First-principles data

Cs₂HgBrCl₃ in Immm | r2SCAN+rVV10 shifted to the HSE06 gap | theoretical blueshift of the absorption onset from the bandgap: 1.48 eV | direct absorption edge (α = 10 μm⁻¹): 3.68 eV | absorption coefficient at 589 nm from direct transitions: 0.00 per μm | photovoltaic efficiency limit of a 0.5 μm film from direct optical transitions: 0.5 %
CsRb4KSb2 in P-6m2 | r2SCAN+rVV10 shifted to the HSE06 gap | theoretical blueshift of the absorption onset from the bandgap: 0.37 eV | direct absorption edge (α = 10 μm⁻¹): 1.65 eV | absorption coefficient at 589 nm from direct transitions: 14 per μm | photovoltaic efficiency limit of a 0.5 μm film from direct optical transitions: 10.0 %
RbPbAs in P3m1 | r2SCAN shifted to the HSE06 gap + SOC | theoretical blueshift of the absorption onset from the bandgap: 0.07 eV | direct absorption edge (α = 10 μm⁻¹): 1.41 eV | absorption coefficient at 589 nm from direct transitions: 22 per μm | photovoltaic efficiency limit of a 0.5 μm film from direct optical transitions: 11.6 %
AgSeS₂O₈ in C2/m | r2SCAN+rVV10 shifted to the HSE06 gap | theoretical blueshift of the absorption onset from the bandgap: 0.20 eV | direct absorption edge (α = 10 μm⁻¹): 2.08 eV | absorption coefficient at 589 nm from direct transitions: 12 per μm | photovoltaic efficiency limit of a 0.5 μm film from direct optical transitions: 21.9 %
SrLaAgTeS₂ in Cmcm | r2SCAN+rVV10 shifted to the HSE06 gap | theoretical blueshift of the absorption onset from the bandgap: 1.01 eV | direct absorption edge (α = 10 μm⁻¹): 3.22 eV | absorption coefficient at 589 nm from direct transitions: 0.25 per μm | photovoltaic efficiency limit of a 0.5 μm film from direct optical transitions: 9.4 %
CsNaMoS₄ in P2₁/m | r2SCAN+rVV10 shifted to the HSE06 gap | theoretical blueshift of the absorption onset from the bandgap: 0.34 eV | direct absorption edge (α = 10 μm⁻¹): 2.59 eV | absorption coefficient at 589 nm from direct transitions: 0.00 per μm | photovoltaic efficiency limit of a 0.5 μm film from direct optical transitions: 11.0 %
olivine Mn₂GeS₄ | r2SCAN shifted to the HSE06 gap | theoretical blueshift of the absorption onset from the bandgap: 0.48 eV | direct absorption edge (α = 10 μm⁻¹): 3.31 eV | absorption coefficient at 589 nm from direct transitions: 0.00 per μm | photovoltaic efficiency limit of a 0.5 μm film from direct optical transitions: 8.6 %
K₃ErSc₂Te₆ in C2/m | r2SCAN+rVV10 shifted to the HSE06 gap (remark: 4f levels left out) | theoretical blueshift of the absorption onset from the bandgap: 0.74 eV | direct absorption edge (α = 10 μm⁻¹): 2.54 eV | absorption coefficient at 589 nm from direct transitions: 0.00 per μm | photovoltaic efficiency limit of a 0.5 μm film from direct optical transitions: 8.9 %
ZnInGaTe4 in I-4 | r2SCAN shifted to the HSE06 gap + SOC | theoretical blueshift of the absorption onset from the bandgap: 0.14 eV | direct absorption edge (α = 10 μm⁻¹): 2.43 eV | absorption coefficient at 589 nm from direct transitions: 3.1 per μm | photovoltaic efficiency limit of a 0.5 μm film from direct optical transitions: 25.9 %
C14H14AgN5O2 in P2/c | r2SCAN+rVV10 shifted to the HSE06 gap | theoretical blueshift of the absorption onset from the bandgap: 0.07 eV | direct absorption edge (α = 10 μm⁻¹): 3.30 eV | absorption coefficient at 589 nm from direct transitions: 0.00 per μm | photovoltaic efficiency limit of a 0.5 μm film from direct optical transitions: 4.9 %
NiPdTeO₆ in P4₂nm | r2SCAN+U shifted to the HSE06 gap | theoretical blueshift of the absorption onset from the bandgap: 0.35 eV | direct absorption edge (α = 10 μm⁻¹): 2.52 eV | absorption coefficient at 589 nm from direct transitions: 0.052 per μm | photovoltaic efficiency limit of a 0.5 μm film from direct optical transitions: 15.4 %
KFeIrO6 in C2 | r2SCAN+U shifted to the HSE06 gap | theoretical blueshift of the absorption onset from the bandgap: 0.03 eV | direct absorption edge (α = 10 μm⁻¹): 1.77 eV | absorption coefficient at 589 nm from direct transitions: 19 per μm | photovoltaic efficiency limit of a 0.5 μm film from direct optical transitions: 27.3 %